We ran r2SCAN on Rb₂SrO₂ (space group #164) (remark: doubtful) and found that its orientationally averaged effective hole mass (harmonic average) is 1.101 m_0.
We ran PBEsol on Sn2Si3Se6 (space group C2) and found that its E_f is -0.20 eV/atom.